Computed values

compound; symmetry; case; theory; density of electronic states g(E) within roughly 0.4 eV on either side of the Fermi level [states/eV per atom]
tetragonal Mg₂HfZrRh₄; P4/mmm, tetragonal; Y replacing Hf, 1 in 4; r²SCAN; 0.256
trigonal AuCuInSn₃; P3m1, trigonal; -; HSE; 0.339